Simulation summary

Si vacancy near the interface of HfO2/SiO2 on Si0.75Ge0.25(001) strained to Si, 1.7 Å into the Si0.75Ge0.25 from interface 1, the upper (001) face of Si0.75Ge0.25 against SiO2, at a site bonded to 1 Ge + 3 Si by TASK (remark: one site in one model; shallow levels aren't counted; a nearby site is lower; a lower state of another sort isn't counted; includes a wider rearrangement of the stack) => charge state with the lowest formation energy at every Fermi level in the Si0.75Ge0.25 gap -4 e
Si dangling bond (backed by three O) with added H near the interface of SiO2 on Si0.75Ge0.25(110) strained to Si, d_int = 4.3 Å (in a-SiO2, from interface #2) by HSE06 (remark: one site in one model; shallow levels aren't counted; a lower structure may be missing) => charge state with the lowest formation energy at every Fermi level in the Si0.75Ge0.25 gap 0.00 e